First-principles data

rhombohedral Ti$_{7}$VC$_{4}$ [#160] / HLE17 / density of states within about 0.4 eV of the Fermi energy: 0.783 states/eV per atom